Computed values

crystal	space group	system	functional	B_0 [GPa]
KLaZr2O6	P4/mmm	-	MACE-MPA-0 (machine-learned potential)	164
ScGaN2	P4/mmm	-	LDA	222
Ti4CrN5	Immm	-	SevenNet-0 (machine-learned potential)	278
BiInN2	R-3m	-	PET-OMat-S (machine-learned potential)	152
InAl2BSb4	R3m	-	PET-MAD-S 1.6 (machine-learned potential)	53
CuSbN2	I-42d	-	PET-MAD-S 1.6 (machine-learned potential)	136
CaPb3S2Se2	R-3m	-	PET-OMAD-S (machine-learned potential)	51
Sr2ZrSnO6	Fm-3m	on the lattice of Ba2ZrSnO6	MACE-MPA-0 (machine-learned potential)	118